With HSE06+D3(BJ), we obtain for Zn2SiGeSe6 in R3 an E_f of -0.41 eV/atom. Calculations on rhombohedral Sn2Pb3Si3 in No. 160 with LDA (remark: doubtful: it includes the strain energy of another functional's geometry) yield an E_f of 0.28 eV/atom.